Relaxed structures from a DFT study of the Si adatom on Si-terminated C11b WSi2(101)

They can include metastable forms and reference structures, such as a clean host or a free molecule. Learned potentials proposed many of the starting structures, and made any amorphous part.

The clean face (7 Si and 3 W atoms), relaxed in r2SCAN with the first 4 atoms held:
10
Lattice="3.2114 0 0 1.6057 4.2193 0 0 0 24" pbc="T T F"
Si 1.606 1.863 6.5
Si 3.211 0.028 7.481
W 3.211 2.444 8.475
Si 1.606 0.641 9.47
Si 1.606 3.05 10.443
W 3.211 1.238 11.435
Si 3.211 3.653 12.451
Si 1.606 1.845 13.462
W 3.211 0.073 14.341
Si 3.211 2.521 15.29

A slab (56 Si and 24 W atoms), relaxed in r2SCAN with the first 32 atoms held:
80
Lattice="6.4228 -8.4386 0 6.4228 8.4386 0 0 0 24" pbc="T T F"
Si 3.211 -2.356 6.5
Si 6.423 -2.356 6.5
Si 9.634 -2.356 6.5
Si 1.606 1.864 6.5
Si 4.817 1.864 6.5
Si 8.028 1.864 6.5
Si 11.24 1.864 6.5
Si 6.423 6.083 6.5
Si 6.423 -8.411 7.481
Si 4.817 -4.191 7.481
Si 8.028 -4.191 7.481
Si 3.211 0.028 7.481
Si 6.423 0.028 7.481
Si 9.634 0.028 7.481
Si 4.817 4.247 7.481
Si 8.028 4.247 7.481
W 6.423 -5.994 8.475
W 1.606 -1.775 8.475
W 4.817 -1.775 8.475
W 8.028 -1.775 8.475
W 11.24 -1.775 8.475
W 3.211 2.444 8.475
W 6.423 2.444 8.475
W 9.634 2.444 8.475
Si 3.211 -3.578 9.47
Si 6.423 -3.578 9.47
Si 9.634 -3.578 9.47
Si 1.606 0.641 9.47
Si 4.817 0.641 9.47
Si 8.028 0.641 9.47
Si 11.24 0.641 9.47
Si 6.423 4.861 9.47
Si 4.817 -5.388 10.442
Si 8.028 -5.388 10.442
Si 3.211 -1.169 10.442
Si 6.423 -1.169 10.442
Si 9.634 -1.169 10.442
Si 4.817 3.051 10.442
Si 8.028 3.051 10.442
Si 6.423 7.27 10.442
W 6.423 -7.202 11.434
W 4.817 -2.982 11.434
W 8.028 -2.982 11.434
W 3.211 1.237 11.434
W 6.423 1.237 11.434
W 9.634 1.237 11.434
W 4.817 5.456 11.434
W 8.028 5.456 11.434
Si 6.423 -4.787 12.451
Si 1.606 -0.568 12.451
Si 4.817 -0.568 12.451
Si 8.028 -0.568 12.451
Si 11.24 -0.568 12.451
Si 3.211 3.652 12.451
Si 6.423 3.652 12.451
Si 9.634 3.652 12.451
Si 3.211 -2.376 13.463
Si 6.423 -2.376 13.463
Si 9.634 -2.376 13.463
Si 1.606 1.844 13.463
Si 4.817 1.844 13.463
Si 8.029 1.844 13.463
Si 11.24 1.844 13.463
Si 6.423 6.063 13.463
W 6.423 -8.368 14.34
W 4.817 -4.148 14.34
W 8.028 -4.148 14.34
W 3.211 0.071 14.34
W 6.423 0.071 14.34
W 9.634 0.071 14.34
W 4.817 4.29 14.34
W 8.028 4.29 14.34
Si 6.423 -5.919 15.29
Si 1.606 -1.7 15.29
Si 4.817 -1.7 15.29
Si 8.028 -1.7 15.29
Si 11.24 -1.7 15.29
Si 3.211 2.519 15.29
Si 6.423 2.519 15.29
Si 9.634 2.519 15.29

A slab (57 Si and 24 W atoms), relaxed in r2SCAN with the first 32 atoms held:
81
Lattice="6.4228 -8.4386 0 6.4228 8.4386 0 0 0 24" pbc="T T F"
Si 3.211 -2.356 6.5
Si 6.423 -2.356 6.5
Si 9.634 -2.356 6.5
Si 1.606 1.864 6.5
Si 4.817 1.864 6.5
Si 8.028 1.864 6.5
Si 11.24 1.864 6.5
Si 6.423 6.083 6.5
Si 6.423 -8.411 7.481
Si 4.817 -4.191 7.481
Si 8.028 -4.191 7.481
Si 3.211 0.028 7.481
Si 6.423 0.028 7.481
Si 9.634 0.028 7.481
Si 4.817 4.247 7.481
Si 8.028 4.247 7.481
W 6.423 -5.994 8.475
W 1.606 -1.775 8.475
W 4.817 -1.775 8.475
W 8.028 -1.775 8.475
W 11.24 -1.775 8.475
W 3.211 2.444 8.475
W 6.423 2.444 8.475
W 9.634 2.444 8.475
Si 3.211 -3.578 9.47
Si 6.423 -3.578 9.47
Si 9.634 -3.578 9.47
Si 1.606 0.641 9.47
Si 4.817 0.641 9.47
Si 8.028 0.641 9.47
Si 11.24 0.641 9.47
Si 6.423 4.861 9.47
Si 4.815 -5.388 10.441
Si 8.028 -5.388 10.435
Si 3.209 -1.169 10.443
Si 6.424 -1.168 10.436
Si 9.633 -1.168 10.436
Si 4.819 3.051 10.441
Si 8.028 3.05 10.444
Si 6.425 7.27 10.443
W 6.422 -7.204 11.436
W 4.817 -2.982 11.437
W 8.028 -2.983 11.429
W 3.212 1.235 11.436
W 6.424 1.24 11.435
W 9.633 1.24 11.435
W 4.817 5.457 11.437
W 8.028 5.461 11.454
Si 6.415 -4.78 12.442
Si 4.827 -0.567 12.434
Si 8.029 -0.567 12.444
Si 11.23 -0.567 12.434
Si 3.219 3.659 12.442
Si 1.605 -0.566 12.468
Si 6.422 3.658 12.454
Si 9.634 3.658 12.454
Si 6.428 -2.377 13.44
Si 9.629 -2.377 13.44
Si 1.606 1.853 13.396
Si 3.214 -2.367 13.48
Si 4.821 1.841 13.461
Si 8.029 1.846 13.458
Si 11.236 1.841 13.461
Si 6.42 6.071 13.481
W 8.028 -4.15 14.341
W 6.417 0.069 14.338
W 9.64 0.069 14.338
W 6.424 -8.366 14.374
W 4.817 -4.15 14.352
W 3.211 0.073 14.374
W 4.817 4.288 14.352
W 8.028 4.287 14.357
Si 6.437 -5.891 15.263
Si 4.888 -1.727 15.285
Si 8.028 -1.696 15.29
Si 11.17 -1.727 15.286
Si 3.196 2.547 15.263
Si 6.424 2.511 15.296
Si 9.633 2.511 15.296
Si 1.606 -1.756 15.389
Si 1.605 0.617 16.296

A slab (57 Si and 24 W atoms), relaxed in r2SCAN with the first 32 atoms held:
81
Lattice="6.4228 -8.4386 0 6.4228 8.4386 0 0 0 24" pbc="T T F"
Si 3.211 -2.356 6.5
Si 6.423 -2.356 6.5
Si 9.634 -2.356 6.5
Si 1.606 1.864 6.5
Si 4.817 1.864 6.5
Si 8.028 1.864 6.5
Si 11.24 1.864 6.5
Si 6.423 6.083 6.5
Si 6.423 -8.411 7.481
Si 4.817 -4.191 7.481
Si 8.028 -4.191 7.481
Si 3.211 0.028 7.481
Si 6.423 0.028 7.481
Si 9.634 0.028 7.481
Si 4.817 4.247 7.481
Si 8.028 4.247 7.481
W 6.423 -5.994 8.475
W 1.606 -1.775 8.475
W 4.817 -1.775 8.475
W 8.028 -1.775 8.475
W 11.24 -1.775 8.475
W 3.211 2.444 8.475
W 6.423 2.444 8.475
W 9.634 2.444 8.475
Si 3.211 -3.578 9.47
Si 6.423 -3.578 9.47
Si 9.634 -3.578 9.47
Si 1.606 0.641 9.47
Si 4.817 0.641 9.47
Si 8.028 0.641 9.47
Si 11.24 0.641 9.47
Si 6.423 4.861 9.47
Si 4.817 -5.389 10.444
Si 8.026 -5.388 10.441
Si 3.213 -1.169 10.443
Si 6.421 -1.169 10.443
Si 9.636 -1.169 10.436
Si 4.817 3.05 10.435
Si 8.031 3.05 10.441
Si 6.421 7.27 10.436
W 6.421 -7.2 11.435
W 8.028 -2.983 11.438
W 3.21 1.234 11.436
W 6.424 1.234 11.436
W 9.635 1.239 11.435
W 4.817 5.455 11.429
W 8.029 5.456 11.438
W 4.817 -2.979 11.453
Si 1.596 -0.569 12.434
Si 8.038 -0.569 12.434
Si 11.24 -0.569 12.445
Si 3.204 3.657 12.442
Si 6.43 3.657 12.442
Si 6.423 -4.782 12.455
Si 4.817 -0.568 12.468
Si 9.634 3.656 12.455
Si 9.64 -2.379 13.442
Si 4.817 1.851 13.397
Si 6.417 6.06 13.442
Si 3.208 -2.369 13.481
Si 6.426 -2.369 13.481
Si 1.602 1.839 13.462
Si 8.032 1.839 13.462
Si 11.24 1.844 13.459
W 6.428 -8.372 14.339
W 9.629 0.066 14.339
W 4.817 4.286 14.342
W 4.817 -4.154 14.358
W 8.029 -4.153 14.353
W 3.212 0.071 14.374
W 6.422 0.07 14.374
W 8.028 4.286 14.353
Si 6.421 -5.93 15.296
Si 1.536 -1.729 15.287
Si 8.098 -1.729 15.287
Si 11.24 -1.698 15.291
Si 3.226 2.545 15.264
Si 6.408 2.545 15.264
Si 9.636 2.509 15.296
Si 4.817 -1.758 15.389
Si 4.817 0.622 16.297

A slab (57 Si and 24 W atoms), relaxed in r2SCAN with the first 32 atoms held:
81
Lattice="6.4228 -8.4386 0 6.4228 8.4386 0 0 0 24" pbc="T T F"
Si 3.211 -2.356 6.5
Si 6.423 -2.356 6.5
Si 9.634 -2.356 6.5
Si 1.606 1.864 6.5
Si 4.817 1.864 6.5
Si 8.028 1.864 6.5
Si 11.24 1.864 6.5
Si 6.423 6.083 6.5
Si 6.423 -8.411 7.481
Si 4.817 -4.191 7.481
Si 8.028 -4.191 7.481
Si 3.211 0.028 7.481
Si 6.423 0.028 7.481
Si 9.634 0.028 7.481
Si 4.817 4.247 7.481
Si 8.028 4.247 7.481
W 6.423 -5.994 8.475
W 1.606 -1.775 8.475
W 4.817 -1.775 8.475
W 8.028 -1.775 8.475
W 11.24 -1.775 8.475
W 3.211 2.444 8.475
W 6.423 2.444 8.475
W 9.634 2.444 8.475
Si 3.211 -3.578 9.47
Si 6.423 -3.578 9.47
Si 9.634 -3.578 9.47
Si 1.606 0.641 9.47
Si 4.817 0.641 9.47
Si 8.028 0.641 9.47
Si 11.24 0.641 9.47
Si 6.423 4.861 9.47
Si 4.818 -5.389 10.439
Si 8.031 -5.389 10.445
Si 3.219 -1.159 10.436
Si 9.633 -1.173 10.437
Si 4.815 3.049 10.442
Si 8.028 3.05 10.436
Si 6.42 7.268 10.437
Si 6.42 -1.168 10.45
W 6.423 -7.199 11.431
W 4.82 -2.978 11.443
W 8.02 -2.983 11.447
W 3.213 1.236 11.444
W 6.425 1.244 11.433
W 9.636 1.235 11.431
W 4.817 5.451 11.432
W 8.026 5.453 11.443
Si 6.424 -4.779 12.444
Si 1.584 -0.558 12.436
Si 8.039 -0.578 12.433
Si 11.241 -0.572 12.434
Si 9.642 3.646 12.445
Si 4.847 -0.549 12.496
Si 3.205 3.655 12.457
Si 6.424 3.654 12.456
Si 3.227 -2.329 13.317
Si 9.625 -2.387 13.444
Si 4.814 1.853 13.434
Si 6.415 6.054 13.444
Si 1.606 1.841 13.475
Si 11.232 1.841 13.454
Si 8.054 1.865 13.455
Si 6.363 -2.361 13.567
W 6.408 -8.373 14.335
W 6.481 0.136 14.347
W 9.633 0.058 14.344
W 4.799 -4.219 14.355
W 8.008 -4.151 14.361
W 3.211 0.066 14.376
W 4.818 4.29 14.357
W 8.072 4.309 14.365
Si 6.425 -5.954 15.295
Si 1.422 -1.667 15.336
Si 8.072 -1.722 15.281
Si 11.215 -1.713 15.304
Si 9.634 2.437 15.319
Si 3.209 2.534 15.283
Si 6.445 2.555 15.257
Si 3.649 -2.371 15.67
Si 4.946 -0.405 16.141

A slab (57 Si and 24 W atoms), relaxed in r2SCAN with the first 32 atoms held:
81
Lattice="6.4228 -8.4386 0 6.4228 8.4386 0 0 0 24" pbc="T T F"
Si 3.211 -2.356 6.5
Si 6.423 -2.356 6.5
Si 9.634 -2.356 6.5
Si 1.606 1.864 6.5
Si 4.817 1.864 6.5
Si 8.028 1.864 6.5
Si 11.24 1.864 6.5
Si 6.423 6.083 6.5
Si 6.423 -8.411 7.481
Si 4.817 -4.191 7.481
Si 8.028 -4.191 7.481
Si 3.211 0.028 7.481
Si 6.423 0.028 7.481
Si 9.634 0.028 7.481
Si 4.817 4.247 7.481
Si 8.028 4.247 7.481
W 6.423 -5.994 8.475
W 1.606 -1.775 8.475
W 4.817 -1.775 8.475
W 8.028 -1.775 8.475
W 11.24 -1.775 8.475
W 3.211 2.444 8.475
W 6.423 2.444 8.475
W 9.634 2.444 8.475
Si 3.211 -3.578 9.47
Si 6.423 -3.578 9.47
Si 9.634 -3.578 9.47
Si 1.606 0.641 9.47
Si 4.817 0.641 9.47
Si 8.028 0.641 9.47
Si 11.24 0.641 9.47
Si 6.423 4.861 9.47
Si 4.817 -5.389 10.444
Si 8.026 -5.388 10.441
Si 3.213 -1.169 10.443
Si 6.421 -1.17 10.443
Si 9.636 -1.169 10.436
Si 4.817 3.05 10.435
Si 8.031 3.05 10.441
Si 6.421 7.27 10.436
W 6.421 -7.2 11.435
W 8.028 -2.983 11.438
W 3.21 1.234 11.436
W 6.424 1.234 11.436
W 9.636 1.239 11.435
W 4.817 5.455 11.429
W 8.029 5.456 11.438
W 4.817 -2.979 11.454
Si 1.596 -0.569 12.434
Si 8.038 -0.569 12.434
Si 11.24 -0.569 12.445
Si 3.204 3.657 12.442
Si 6.43 3.657 12.442
Si 6.423 -4.782 12.455
Si 4.817 -0.568 12.467
Si 9.634 3.656 12.455
Si 9.639 -2.379 13.441
Si 4.817 1.851 13.397
Si 6.418 6.06 13.441
Si 3.209 -2.37 13.481
Si 6.425 -2.37 13.481
Si 1.602 1.838 13.462
Si 8.033 1.838 13.462
Si 11.24 1.844 13.459
W 6.429 -8.373 14.339
W 9.628 0.066 14.339
W 4.817 4.286 14.342
W 4.817 -4.155 14.358
W 8.029 -4.153 14.353
W 3.213 0.07 14.374
W 6.422 0.07 14.374
W 8.028 4.285 14.353
Si 6.421 -5.93 15.297
Si 1.536 -1.73 15.287
Si 8.098 -1.73 15.287
Si 11.24 -1.698 15.29
Si 3.226 2.545 15.263
Si 6.408 2.545 15.263
Si 9.636 2.508 15.297
Si 4.817 -1.758 15.389
Si 4.817 0.621 16.296
